Simulation summary

ordered Mg0.5Cd0.25Zn0.25O (Amm2) by PBE -> volume per atom 14 Å³/atom
Suzuki phase Na6CdCl8 by r2SCAN (remark: doubtful: it includes the strain energy of another functional's geometry) -> E_form -1.9 eV per atom
LaTh3Zn2(110) surface (Fmm2), 7.3 Å slab by PET-MAD-S 1.6 (machine-learned potential) -> surface formation energy 1.2 J m-2
ordered Ga0.2Al0.8P (I-4) by MS2 -> theoretical band gap 2.0 eV